Computed values

| crystal | symmetry | case | method | magnetic moment on the Fe atom [μB] |
|---|---|---|---|---|
| titanium disilicide | Fddd | Fe-on-Ti substitution | optB86b-vdW on r2SCAN geometries | 0.0 |